CoAm2(SO4)2(TeO3)2 in P-1; r²SCAN+U; S-site Vzz: 1.68 ×10²¹ V/m²; asymmetry parameter η of the S EFG tensor: 0.33; absolute value of the nuclear quadrupole coupling constant of sulfur: 2.82 MHz; highest pure quadrupole resonance frequency of sulfur: 1.43 MHz
tetragonal NaLaCu₂F₈ (sodium lanthanum copper fluoride) in #97; r²SCAN+U; F-site Vzz: 8.05 ×10²¹ V/m²; asymmetry parameter η of the F EFG tensor: 0.29
trigonal CaBe₂P₂ (calcium beryllium phosphide) in #164; r²SCAN; Ca-site Vzz: -0.95 ×10²¹ V/m²; asymmetry parameter η of the Ca EFG tensor: 0.00; absolute value of the nuclear quadrupole coupling constant of calcium: 0.935 MHz; highest pure quadrupole resonance frequency of calcium: 0.200 MHz; Be-site Vzz: 0.046 ×10²¹ V/m²; asymmetry parameter η of the Be EFG tensor: 0.00
cubic Li-Ba-Pb compound LiBa₂Pb₆ in #225; r²SCAN; Li-site Vzz: 0.00 ×10²¹ V/m²; Ba-site Vzz: 0.00 ×10²¹ V/m²; Pb-site Vzz: 10.2 ×10²¹ V/m²; asymmetry parameter η of the Pb EFG tensor: 0.00
cubic Sr₄NiSb₃O₁₂ in #229; r²SCAN+U; Sr-site Vzz: -2.73 ×10²¹ V/m²; asymmetry parameter η of the Sr EFG tensor: 0.00; absolute value of the nuclear quadrupole coupling constant of strontium: 20.1 MHz; highest pure quadrupole resonance frequency of strontium: 3.35 MHz; Ni-site Vzz: 0.00 ×10²¹ V/m²; Sb-site Vzz: -17.7 ×10²¹ V/m²
cubic Zr-Fe-Zn compound ZrFe₄Zn in #216; r²SCAN; Zr-site Vzz: 0.00 ×10²¹ V/m²; Fe-site Vzz: -7.91 ×10²¹ V/m²; asymmetry parameter η of the Fe EFG tensor: 0.00; Zn-site Vzz: 0.00 ×10²¹ V/m²
monoclinic Ca₃Hf₂ZrP₆ (calcium hafnium zirconium phosphide) in #12; r²SCAN; Hf-site Vzz: -4.31 ×10²¹ V/m²; asymmetry parameter η of the Hf EFG tensor: 0.01; absolute value of the nuclear quadrupole coupling constant of hafnium: 351 MHz; highest pure quadrupole resonance frequency of hafnium: 75.3 MHz; Zr-site Vzz: -1.68 ×10²¹ V/m²; asymmetry parameter η of the Zr EFG tensor: 0.02
C12H13NO4S in P-1; r²SCAN+rVV10; N-site Vzz: -7.97 ×10²¹ V/m²; asymmetry parameter η of the N EFG tensor: 0.29; absolute value of the nuclear quadrupole coupling constant of nitrogen: 3.94 MHz; highest pure quadrupole resonance frequency of nitrogen: 3.23 MHz; S-site Vzz: -2.21 ×10²¹ V/m²; asymmetry parameter η of the S EFG tensor: 0.39